{"compound": "H/Si(100)-(2×1) at one H per dimer atom", "system": "reaction [C4H9O3P]H* + HfCl4 → [C4H9O3P]HfCl3* + HCl at a full inhibitor layer of butylphosphonic acid (bound by BuPO3H2 + H* → PC4H10O3* + H2; 5.1 per nm²), 1.18 nm² cell, gas at 10 Pa", "method": "transition-state theory on rev-vdW-DF2//r2SCAN+rVV10", "remark": "not checked against measurements; a chelated product may be lower; from a constrained structure, not a true saddle; the products lie above the transition state; with estimated vibrations", "log10 of the net rate per site in s⁻¹, ignoring competing reactions (150 °C)": -22.8, "log10 of the net rate per site in s⁻¹, ignoring competing reactions (250 °C)": -18.1, "log10 of the net rate per site in s⁻¹, ignoring competing reactions (350 °C)": -14.9}
{"compound": "an isolated pair of neutral H and Ne atoms", "system": "lowest electronic state found, spin-unrestricted", "method": "scalar-relativistic r2SCAN", "expectation value of S² (2 Å apart)": 0.75, "expectation value of S² (2.2 Å apart)": 0.75, "expectation value of S² (2.4 Å apart)": 0.75}
{"compound": "gas-phase dissociative electron attachment e⁻ + InMeBr2 → InBr2 + CH3⁻", "method": "PBE0-D3(BJ)//ωB97X-D3(BJ)", "remark": "not checked against measurements", "thermochemical threshold energy at 0 K [eV]": 2.57}
{"compound": "the reaction AlH(CH3)2* + TiCl4* → AlH(CH3)2Cl* + TiCl3* on Al-terminated γ-TiAl(110)", "method": "harmonic transition-state theory on RPBE//rev-vdW-DF2", "log10 of the forward rate constant in s⁻¹ (200 °C, per site at unit coverages)": 5.8, "log10 of the forward rate constant in s⁻¹ (300 °C, per site at unit coverages)": 7.3, "log10 of the forward rate constant in s⁻¹ (400 °C, per site at unit coverages)": 8.3}